transition-state theory on rev-vdW-DF2//r2SCAN+rVV10 run on amorphous SiO2 with 4.1 OH per nm², reaction O-H* + Ta(NMe2)5 → O-Ta(NMe2)4* + HNMe2 (Ta(NMe2)5 = pentakis(dimethylamido)tantalum) at a full inhibitor layer of (dimethylamino)trimethylsilane (bound by SiMe3(NMe2) + H* → SiC3H9* + C2H7N; 2.8 per nm²), less one molecule per cell,, 1.45 nm² cell, gas at 10 Pa (remark: not checked against measurements; one patch of a glass that a learned potential made; the slab has a lower form; with estimated vibrations) finished: log10(r_net / s⁻¹) per site at 150 °C, competing reactions neglected = -7.4, log10(r_net / s⁻¹) per site at 250 °C, competing reactions neglected = -6.9, log10(r_net / s⁻¹) per site at 350 °C, competing reactions neglected = -6.5
transition-state theory on rev-vdW-DF2//r2SCAN+rVV10 run on amorphous Si₃N₄ bearing 4.3 fluorine atoms and 4.3 NH groups per square nanometer, reaction MoCl5 → MoCl4* + Cl* (opening one of the surface's Si-N bonds), 1.16 nm² surface unit cell, gas-phase pressure of 10 Pa (remark: this method missed its lab check on sticking probabilities; its edge-sharing tetrahedra may be unusually reactive; one patch of a glass that a learned potential made; the product can fall back, so it assumes a further step that takes 1 s; the slab has a lower form; with estimated vibrations) finished: log10(r_net / s⁻¹) per site at 150 °C, competing reactions neglected = -4.8, log10(r_net / s⁻¹) per site at 250 °C, competing reactions neglected = -6.5, log10(r_net / s⁻¹) per site at 350 °C, competing reactions neglected = -7.6, log10(r_net / s⁻¹) per site at 450 °C, competing reactions neglected = -8.5